First-principles data

Formula & Symmetry & lab value & Theory & Remark & Formation energy [eV per atom] \\
\hline
AgCrSiO4 & Pnma & - & PBE+U & - & -2.16 \\
SnAl₅ & C2/m & - & GGA-PBEsol & - & 0.08 \\
LaAlO₃ & Imma & La2Al2O6 (R-3c): formation enthalpy -3588 kJ/mol (298 K) & GGA-PBEsol & doubtful: it includes the strain energy of another functional's geometry & -3.41 \\
PdPtSe₂ & P3̄m1 & - & SevenNet-0 (machine-learned potential) & - & -0.24 \\